[SevenNet-0+D3(BJ) (machine-learned potential)] krypton (space group P63/mmc, No. 194), under uniaxial strain of -1% in the [1-100] direction: volume = 51.7 Å³/atom